Calculated properties

We ran HSE06 on SnSe [#87] (P = 2 GPa) and found that its theoretical direct band gap is 1.462 eV. As measured, SnSe (orthorhombic, Pnma) at ambient pressure has a smallest direct gap of 1.2 eV (300 K). When Mg2SiO4 [#164] is calculated with SOGGA, the median of the optical transition energies is 11.75 eV. When InCr4Te8 [#216] (↑↑ spin arrangement) is calculated with MS-PBEl, the magnetization M is 0.87 μB per atom. We ran HISS on RaRbF6 [#143] (remark: doubtful: the cells may differ in a second way, such as a distortion that only some of them made, so their differences needn't come from the stated change) and found that its D(E) averaged from about 0.4 eV below to about 0.4 eV above EF is 0.346 states/eV per atom. When LuBaO6I [#149] is calculated with TASK, the electron effective mass is 0.88 mₑ. We ran PET-OMat-S (machine-learned potential) on FeTa2Si2 [#127] and found that its volume is 14.3 Å3/atom. When InRhIrTi [#119] is calculated with WC, the D(E) averaged from about 0.2 eV below to about 0.2 eV above EF is 0.307 states/eV per atom and the mean magnitude of the group velocity on the Fermi surface is 6.103 10⁵ m/s. We ran r²SCAN on GaMn2Mo [#225] (remark: doubtful) and found that its c12 is 119.9 GPa, its c44 is 109.2 GPa, its max. atomic spin moment ms is 3.490 μ_B and its VRH Poisson's ratio is 0.323. When RuTa2Ge2 [#127] is calculated with r²SCAN+SOC, the volume is 15.9 Å3/atom. We ran SCAN+rVV10 on RuMoNb2 [#123] (lattice parameters set to Nb2MoCo values) and found that its D(E) averaged from about 0.2 eV below to about 0.2 eV above EF is 0.413 states/eV per atom. When Ti5Co4Ag [P4/mmm] is calculated with EAM (force field) (remark: doubtful: it relaxed to a cell whose proportions differ from the given one's by over 8%), the bulk modulus B0 is 129 GPa. We ran MACE-MPA-0 (machine-learned potential) on ZnCd7SeTe7 [#160] (under biaxial strain of -2% in the (0001) plane) and found that its volume is 34.1 Å3/atom.